DFT results

MgPtCuGa (F-43m) by r2SCAN -> platinum 5d occupation number per atom 9.2, normalized first moment of the occupied Pt 5d projected density of states about EF -3.78 eV, copper 3d occupation number per atom 9.8, normalized first moment of the occupied Cu 3d projected density of states about EF -3.33 eV, gallium 4s occupation number per atom 1.3, normalized first moment of the occupied Ga 4s projected density of states about EF -7.42 eV
GdAuAl₄Ge₂ (R3̄m) by r2SCAN -> aluminum 3p occupation number per atom 2.0, normalized first moment of the occupied Al 3p projected density of states about EF -4.55 eV, germanium 4s occupation number per atom 1.3, normalized first moment of the occupied Ge 4s projected density of states about EF -9.40 eV, germanium 4p occupation number per atom 3.2, normalized first moment of the occupied Ge 4p projected density of states about EF -3.37 eV
CaInGa₆ (Pmm2) by r2SCAN -> indium 5s occupation number per atom 1.4, normalized first moment of the occupied In 5s projected density of states about EF -4.26 eV, indium 5p occupation number per atom 1.6, normalized first moment of the occupied In 5p projected density of states about EF -3.32 eV, gallium 4s occupation number per atom 1.1, normalized first moment of the occupied Ga 4s projected density of states about EF -6.00 eV
Tl(NO₃)₃·3H₂O (R3̄) by r²SCAN+rVV10 -> hydrogen 1s occupation number per atom 0.4, occupied H 1s band center relative to the valence band maximum -6.91 eV, oxygen 2p occupation number per atom 4.6, occupied O 2p band center relative to the valence band maximum -3.28 eV
InSnF₄ (P1̄) by r2SCAN -> tin 5p occupation number per atom 0.7, occupied Sn 5p band center relative to the valence band maximum -6.22 eV, fluorine 2p occupation number per atom 5.6, occupied F 2p band center relative to the valence band maximum -5.18 eV
Hf3Co2Ni (Cmmm) by r2SCAN -> hafnium 5d occupation number per atom 3.2, normalized first moment of the occupied Hf 5d projected density of states about EF -2.68 eV, cobalt 3d occupation number per atom 7.8, normalized first moment of the occupied Co 3d projected density of states about EF -2.56 eV, nickel 3d occupation number per atom 8.8, normalized first moment of the occupied Ni 3d projected density of states about EF -2.50 eV
LiBaAlBi₂ (I4̄m2) by r²SCAN+rVV10 -> barium 5p occupation number per atom 6.0, occupied Ba 5p band center relative to the valence band maximum -14.53 eV, aluminum 3p occupation number per atom 2.0, bismuth 6s occupation number per atom 1.7, occupied Bi 6s band center relative to the valence band maximum -11.02 eV, bismuth 6p occupation number per atom 4.2
Ti₄TaFe (C2/m) by r2SCAN -> titanium 3d occupation number per atom 2.9, normalized first moment of the occupied Ti 3d projected density of states about EF -1.59 eV, tantalum 5d occupation number per atom 4.1, normalized first moment of the occupied Ta 5d projected density of states about EF -1.93 eV, iron 3d occupation number per atom 6.9, normalized first moment of the occupied Fe 3d projected density of states about EF -1.97 eV
Co₃Ni₃Rh₂ (Pmmn) by r2SCAN -> cobalt 3d occupation number per atom 7.7, normalized first moment of the occupied Co 3d projected density of states about EF -2.95 eV, nickel 3d occupation number per atom 8.8, normalized first moment of the occupied Ni 3d projected density of states about EF -2.33 eV, rhodium 4d occupation number per atom 8.4, normalized first moment of the occupied Rh 4d projected density of states about EF -3.17 eV
LaPt4Ge12 (Im-3) by r2SCAN -> germanium 4s occupation number per atom 1.5, normalized first moment of the occupied Ge 4s projected density of states about EF -8.22 eV, germanium 4p occupation number per atom 2.6, normalized first moment of the occupied Ge 4p projected density of states about EF -3.21 eV
HfTi₃Rh₂ (P4mm) by r2SCAN -> hafnium 5d occupation number per atom 3.1, normalized first moment of the occupied Hf 5d projected density of states about EF -2.04 eV, titanium 3d occupation number per atom 2.8, normalized first moment of the occupied Ti 3d projected density of states about EF -1.66 eV, rhodium 4d occupation number per atom 8.3, normalized first moment of the occupied Rh 4d projected density of states about EF -3.38 eV
VSe₂ (P2₁/m) by r²SCAN+rVV10 -> vanadium 3d occupation number per atom 3.8, normalized first moment of the occupied V 3d projected density of states about EF -2.41 eV, selenium 4p occupation number per atom 4.4, normalized first moment of the occupied Se 4p projected density of states about EF -3.16 eV